Simulation summary

At the PBEsol level, hexagonal MnCo3 [P63/mmc] (under biaxial strain of -1% in the (0001) plane) shows an average volume per atom of 10 Å³ per atom.
According to vdW-DF3-opt1, Ca2Ni4AgSb3 [P-4m2] has an average volume per atom of 19 Å³ per atom.
At the WC level, hexagonal Sc2Hf3Fe [P63/mmc] shows a DOS near EF (about ±0.4 eV) of 1.456 states/eV per atom.
At the mBEEF level, α-Sr2VO4 [I4/mmm] (-1.5% biaxial strain in the (001) plane) shows a DOS near EF (about ±0.2 eV) of 0.213 states/eV per atom, a spin polarisation of the electronic states near the Fermi level of 99.44 % and a maximum atom-resolved spin moment of 1.052 μ_B.